Computed values

Compound	System	Theory	Remark	Vertical level above valence band of bixbyite In2O3 (charge +1 to +2) [eV]	Energy gained by relaxing the defect in charge state +2 from the geometry of charge state +1 [eV]	Mass-weighted distortion ΔQ (+2/+1) [amu^½ Å]
V_O near the interface of an amorphous Al2O3 layer on bixbyite In2O3(001)	within a-Al2O3, 4.1 Å beyond interface 2, first shell of 3 Al	HSE06	one site in one model; one charge is only metastable; a nearby site is lower; a lower state of another sort isn't counted; not converged with the cell's size; a lower structure may be missing; this method missed its lab check; includes rebonding	2.01	2.76	8.3